Simulation summary

BaCa2Si6 (R-3); PBEsol; average DOS within approximately ±0.4 eV of the Fermi level: 0.226 states/eV per atom; modulus of rigidity (Hill average): 36.59 GPa; aggregate Young's modulus Y (VRH): 91.73 GPa; largest normal-mode wavenumber at the simulation cell's Brillouin-zone center: 426.7 cm^-1; energy of mixing ΔE_mix (reference states: BaSi2 and CaSi2, both in space group P-3m1): 14.51 meV per atom; Poisson's ratio (Hill): 0.254
Cs3Li3Bi2 (R-3m); HSE06; theoretical minimum vertical band gap: 1.488 eV
SrAlAuS3 (Cmcm); r²SCAN; volume: 22 Å³/atom
Ga3Al2BAs6 (P3m1), -0.8% biaxial strain in the (0001) plane; M11-L; theoretical energy band gap: 0.4 eV